freestanding (001)-oriented HfO2 thin film 8 cation layers thick, cut from the ferroelectric orthorhombic Pca2_1 phase, polar axis c, with 1 × (F⁻ added on the positive face and O replaced by F on the negative face) per 26 Å² cell; LDA on r²SCAN+rVV10 geometries (remark: not checked against measurements); surface formation energy (mean of both faces, relative to the crystal and free HF and H2O at 0 K): 1.25 J/m²; relative energy (references: monoclinic P21/c bulk, free HF and free H2O, 0 K): 304.2 meV per cation; E_rel of the parent crystal (reference: bulk monoclinic P21/c): 48.6 meV per cation; vacuum level offset ΔE_vac (positive polar face minus negative polar face): -0.77 eV
substrate-free Hf0.5Zr0.5O2 film 8 cation layers thick, cut parallel to the (101) plane of the tetragonal P42/nmc crystal, indexed on a 3.6 × 3.6 × 5.2 Å cell, Hf and Zr in alternate planes, in-plane lattice relaxed, with areas as cut, bare; r²SCAN on r²SCAN+rVV10 geometries (remark: not checked against measurements); surface formation energy (mean of both faces): 1.19 J/m²; E_rel (reference: bulk monoclinic P21/c): 324.0 meV per cation; E_rel of the parent crystal (reference: bulk monoclinic P21/c): 114.1 meV per cation; magnitude of the vacuum-level step across the film: 0.25 eV
unsupported 8-cation-layer ZrO2 (110) slab cleaved from the monoclinic P21/c phase, with 2 H2O taken up on each face per 39 Å² cell; r²SCAN+rVV10 (remark: this method missed its lab check); surface formation energy (mean of both faces, relative to the crystal and free H2O at 0 K): 0.29 J/m²; reaction energy per H2O taken up by the bare film (negative if exothermic): -1.714 eV